First-principles data

With rev-vdW-DF2//r2SCAN+rVV10, we obtain for the reaction RuO4 → RuO3* + O* at a full inhibitor layer of pyridine (bound by pyridine → pyridine*; 2.5 per nm²), less one molecule per cell, on bare Ru(0001) (1.57 nm² cell) (remark: not checked against measurements; from a constrained structure, not a true saddle; its electronic state is in doubt) a transition-state energy referenced to the reactants at infinite separation of -4.82 eV and an ETS(inhibited) − ETS(uninhibited), each at its best site of -0.28 eV.
Calculations on the reaction O-H* + Mo(MeCp)(CO)2(NO) → O-Mo(CO)2(NO)* + MeCpH (Mo(MeCp)(CO)2(NO) = dicarbonyl(methylcyclopentadienyl)(nitrosyl)molybdenum) at a full inhibitor layer of acetylacetone (enol) (bound by Hacac + OH* → C5H7O2* + H2O; 3.6 per nm²) on amorphous Al2O3 with 7.2 OH per nm² (1.11 nm² cell) with HSE06-D3(BJ)//r2SCAN+rVV10 (remark: not checked against measurements; a surface atom is drawn up, over an unknown barrier; an unconfirmed saddle; one patch of a glass that a learned potential made; the slab has a lower form) yield a transition-state energy referenced to the reactants at infinite separation of 2.39 eV, an activation barrier relative to the adsorbed state of 3.04 eV and an ETS(inhibited) − ETS(uninhibited), each at its best site of 2.18 eV.